First-principles data

Q: What does DFT-r2SCAN give for AgCuZnPbSe4 in I-4?
A: The calculated energy gap is 0.0 eV.

Q: What does DFT-HSE06 give for In₄AlPAs₄ in #119?
A: The calculated energy gap is 1.0 eV.